DFT results

With PBEsol, we obtain for hexagonal Zn$_{2}$Sn$_{3}$O$_{8}$ (P6$_{3}$mc, #186) a ΔH$_{f}$ of -1.62 eV/atom.
Calculations on SrLaSn8 (Amm2) with PBE (remark: doubtful: it includes the strain energy of another functional's geometry) yield a ΔH$_{f}$ of -0.36 eV/atom.
With LDA, we obtain for rhombohedral ScNbCo$_{2}$Sb$_{2}$ (R3m, #160) a ΔH$_{f}$ of -0.70 eV/atom.
Calculations on monoclinic V$_{2}$TaAsS$_{6}$ (Cm, #8) with PET-OMAD-S (machine-learned potential) (remark: doubtful: it includes the strain energy of another functional's geometry) yield a ΔH$_{f}$ of -0.78 eV/atom.
Calculations on Ga3PAsSb (P3m1) with PBEsol yield a ΔH$_{f}$ of -0.22 eV/atom.
Calculations on orthorhombic PdSeS (Pca2$_{1}$, #29) with WC (remark: doubtful: it includes the strain energy of another functional's geometry) yield a ΔH$_{f}$ of -0.24 eV/atom.
With PBE, we obtain for monoclinic Sn$_{2}$SiGeO$_{8}$ (Pm, #6) a ΔH$_{f}$ of -1.65 eV/atom.
Calculations on triclinic NaLi$_{3}$B$_{4}$O$_{8}$ (P1, #1) with SevenNet-l3i5 (machine-learned potential) yield a ΔH$_{f}$ of -2.34 eV/atom.